First-principles data

formula & space group & system & theory & remark & result & observed \\
\hline
Sr2TiSnO6 & I4/m & -4.5% biaxial strain in the (100) plane & PBEsol & doubtful & hole eff. mass (directional harmonic avg.) 1.513 m0 & - \\
SiO2 & I4/mmm & at 3 GPa & PBEsol & - & computed band-gap energy 5.51 eV & SiO2 (phase not stated) at ambient pressure: band gap 8.95 eV \\
tetragonal CdPbSe$_{3}$Sn & I4mm, no. 107 & under 2 GPa & PET-MAD-S 1.6 (machine-learned potential) & - & average volume per atom 25.9 Å³ per atom & - \\
hexagonal BaC$_{2}$ & P6/mmm, no. 191 & - & r²SCAN & - & density 7.185 g/cm³; c 4.765 Å & BaC2 (tetragonal, I4/mmm): density 3.895 g/cm³ (X-ray) \\